Computed values

| crystal | symmetry | case | functional | E_f [eV] |
|---|---|---|---|---|
| LiAlO2 | I41/amd | neutral Al vacancy, Al-rich | r2SCAN | 12.82 |